PET-OMat-S (machine-learned potential) gives VHf2S6 in P-31m (remark: doubtful: it includes the strain energy of another functional's geometry) a ΔEf of -1.28 eV atom⁻¹.

HSE06 gives orthorhombic In7AlP8 in Fmm2, no. 42 a theoretical maximum bandgap in the neighbourhood of the Fermi energy of 1.691 eV and a theoretical energy separation between the highest filled and lowest empty states of 1.691 eV.

mBJ predicts that tetragonal Ti2Pt2InSb in I-42d, no. 122 has a theoretical maximum bandgap in the neighbourhood of the Fermi energy of 0.962 eV and a theoretical energy separation between the highest filled and lowest empty states of 0.962 eV.

vdW-DF-cx predicts that rhombohedral BaZrP2(11-20) in R-3m, no. 166 (5.9 Å thin film) has a work function Φ of 3.11 eV.

PBEsol gives Hg replacing In (Hg_In) in cubic InGa2 in Fd-3m, no. 227 (1 out of 8) (remark: doubtful) an energy of substitution of -0.01 eV.

PBEsol gives VCo2NiSi5 in P3m1 an incompressibility of 190 GPa.

HSE06 predicts that monoclinic Ba3CaTe4 in P2/c, no. 13 has a theoretical maximum bandgap in the neighbourhood of the Fermi energy of 2.290 eV and a theoretical energy separation between the highest filled and lowest empty states of 2.290 eV.

PBEsol predicts that a neutral Ge vacancy (next to 2 Ge and 8 Mo) in Ti2Mo8Ge3Si3 in P1 (32-atom cell, from the pure elements) (remark: doubtful: it relaxed to a cell whose proportions differ from the given one's by over 8%) has an E_f of 1.02 eV.

PET-OMAD-S (machine-learned potential) predicts that Ge replacing Ga (Ge_Ga) in hexagonal Hf3Ta2Ga3 in P63/mcm, no. 193 (1 out of 12) has an energy of substitution of -0.67 eV.

BEEF-vdW gives cubic AgS2(001) in Pa-3, no. 205 (15.3 Å thin film) a DOS within ~0.2 eV of EF of 0.513 states/eV per atom.

HISS predicts that a (110)-oriented film of Ti4AlSb (~10 Å thick, indexed on the ordered crystal's axes) has a DOS within ~0.2 eV of EF of 0.608 states/eV per atom.

HSE06 predicts that tetragonal Ta5Ru3(110) in P4/mmm, no. 123 (6.7 Å thin film) has a work function Φ of 4.54 eV.

r2SCAN gives hexagonal YRhZn(10-10) in P-62m, no. 189 (6.1 Å thin film) a surface energy of 1.49 J m⁻².

PBEsol gives monoclinic La3PSe2(010) in C2/m, no. 12 (6.4 Å thin film) a surface energy of 1.27 J m⁻².

r2SCAN predicts that Ca replacing Zn (Ca_Zn) in monoclinic zinc tungstate (1 out of 4) has an energy of substitution of -3.76 eV.

HISS gives tysonite-type bismuth fluoride a theoretical bandgap energy of 7.52 eV.

PBEsol predicts that Sn replacing Bi (Sn_Bi) (site 3 of 4) in triclinic MgBi4O8 in P1, no. 1 (1 out of 8) has an energy of substitution of -1.66 eV.

LDA predicts that the (110) surface of ScHfRhZn in P4mm (6.9 Å film) has a surface energy of 1.96 J m⁻².

rMS-RPBEl gives Tl substituting for Al in FePd6Al in P4/mmm (1 in 4) a DOS within ~0.4 eV of EF of 0.755 states/eV per atom, a spin polarization P close to the Fermi level of -12.49 %, a cell spin magnetic moment of 18.35 μ_B and a maximum spin magnetic moment on a single atom of 3.454 μ_B.

HSE06 gives Ti4Mo3 in Cm a theoretical bandgap energy of 0.00 eV.

HSE06 predicts that orthorhombic In4GeS3(100) in Pmmn, no. 59 (11.1 Å thin film) (remark: doubtful: this k-mesh is coarse for a metal) has a work function Φ of 3.63 eV.

SCAN+rVV10 gives the (0001) surface of Mg6IrPd2 in P-3m1 (8.5 Å film) a work function Φ of 3.16 eV.

PET-OMat-S (machine-learned potential) gives orthorhombic SrCd6ZnAg3 in Amm2, no. 38 a Hill shear modulus of 9.35 GPa, a Young's modulus (Voigt–Reuss–Hill average) of 26.40 GPa, a max. Γ phonon freq. (computed cell) of 142.7 1/cm, an excess enthalpy over a mechanical mixture of P-6m2 SrCd6Zn4 and P-6m2 SrCd6Ag4 of -0.489 meV per atom, a Hill-averaged Poisson ratio of 0.411 and a polycrystalline longitudinal sound velocity of 2.865 km s⁻¹.

v2-sregTM gives a (110)-oriented film of AgIn5 (~9 Å thick) (remark: doubtful) a DOS within ~0.2 eV of EF of 0.447 states/eV per atom.